Simulation summary

## HgZn$_{2}$SSe$_{2}$ (space group Cm, No. 8)
r2SCAN results
average nearest-neighbor distance at the 4-coordinate Hg site: 2.636 angstrom

## Hg$_{3}$ZnSeTe$_{3}$ (space group Cm, No. 8)
PBEsol results
average nearest-neighbor distance at the 4-coordinate Hg site: 2.771 angstrom